DFT-r2SCAN predicts that neutral antimony on the strontium site in Pt3PdSr2Sb4 (No. 115) (pure-element reservoirs, 30-atom supercell) has a defect formation energy of 3.1 eV.